First-principles data

Task: estimate the r²SCAN result for Si3Ge:O (P-4m2, [O] = 7.5×10²⁰ cm⁻³, 6.25% of Ge sites) (ordered alloy, periodic array of neutral dopants, at the undoped r2SCAN lattice, site symmetry mm2) (remark: not checked against measurements).
Answer: mean nearest-neighbour distance of oxygen 2.388 Å, shortest O nearest-neighbor distance 1.688 Å, longest bond distance from O to its first coordination shell 3.087 Å, off-centre displacement of oxygen 1.11 Å, average bond length of the replaced host atom before doping 2.396 Å and average linear lattice expansion if the cell were free to relax -0.327 %